First-principles data

Compound; Space group; System; Functional; Result
TiCuB; #164; -; mBEEF; energy of formation -0.4 eV per atom
NbRu2Al; Fm-3m; +1.6% uniaxial strain along [001], other dimensions held; SevenNet-0 (machine-learned potential); "energy relative to the unstrained cell 3.201 meV/atom; uniaxial stress, positive in tension 4.231 GPa"